Calculated properties

low-cristobalite SiO2(101) (single-silanol coverage: 4.9 nm⁻²), band of the rock of CH3 bonded to N (the 2nd highest in wavenumber of 3 such; 3 modes per cell) at the reacting site after the step B-O-H* + Hf(NMe2)4 → B-O-Hf(NMe2)3* + HNMe2 (earlier: BCl3 binds at O-H and loses Cl as HCl, then H2O replaces the grafted group's Cl with OH, releasing HCl (twice)), A_cell = 1.6 nm² / r2SCAN+rVV10 (remark: such values missed their lab check in r2SCAN+rVV10; the product may have lower forms) / ω_harm (intensity-weighted mean) 1151 cm-1 / harmonic wavenumber with deuterium substituted for hydrogen 926 cm-1